crystal & space group & system & method & remark & result \\
\hline
La2PdAuSi4 & Amm2 & - & PBEsol & - & electronic DOS in a window of about ±0.2 eV centered on the Fermi energy 0.470 states/eV per atom \\
CuHP2O6 & R32 & - & PBEsol+D3(BJ) & doubtful & electronic DOS in a window of about ±0.2 eV centered on the Fermi energy 0.093 states/eV per atom \\
BaSnO2S & P4/mmm & under an applied pressure of 2 GPa & PBE & doubtful & electronic DOS in a window of about ±0.2 eV centered on the Fermi energy 0.084 states/eV per atom \\
PtPdSi & I-4m2 & - & WC & - & electronic DOS in a window of about ±0.2 eV centered on the Fermi energy 0.424 states/eV per atom; average Fermi velocity 6.846 10⁵ m/s \\
hexagonal close-packed Ta & - & - & PBE & - & electronic DOS in a window of about ±0.2 eV centered on the Fermi energy 1.220 states/eV per atom; average Fermi velocity 5.218 10⁵ m/s \\
TaCuAl & Cmmm & - & PBEsol & - & electronic DOS in a window of about ±0.2 eV centered on the Fermi energy 0.422 states/eV per atom \\
CoFe & P-6m2 & +2% uniaxial deformation along [0001], cell otherwise fixed & LDA & doubtful & electronic DOS in a window of about ±0.2 eV centered on the Fermi energy 1.914 states/eV per atom; average Fermi velocity 2.414 10⁵ m/s; E(ε) − E(0) 8.075 meV per atom; σ (uniaxial, tension positive) 11.85 GPa \\
TaWSe4 & - & atomically thin sheet, isotropic in-plane strain of +2.25% & LDA & - & electronic DOS in a window of about ±0.2 eV centered on the Fermi energy 0.502 states/eV per atom \\